PBEsol predicts that CoMnNa2As2 [P-4m2, tetragonal] (ε_biax = -1.6% in the (110) plane) (remark: doubtful) has a magnetic moment per atom of 0.2 μ_B/atom.